Simulation summary

am-InGaZnO4, O atom (bonded to 2 Ga and 1 Zn; to 1 Ga and 3 Zn without the defect; 2.66 Å from the defect) at interstitial H (charge -1; as H on metal; nearest metals Ga at 1.6 Å, Zn at 1.7 Å, In at 2.9 Å, Zn at 3.0 Å and Zn at 3.5 Å) by r²SCAN (remark: not checked against measurements; a learned potential made the glass; usually not the lowest form at this charge; includes a lasting rearrangement of the glass; without the cell's charged background, about 0.2 eV higher per unit of positive charge; with the core hole its sign may differ) → initial-state O 1s core-level binding energy shift relative to the O average in the defect-free film 0.61 eV, ΔEB(O 1s, initial state) with respect to the same site in the defect-free cell 0.15 eV
SiO2 (P3_121, No. 152), α-quartz structure, in uniaxial strain normal to (0001), lateral lattice held by r²SCAN → lowest vibrational frequency of a small supercell strained 39% in tension (rigid translations removed, imaginary shown as negative) 3.16 THz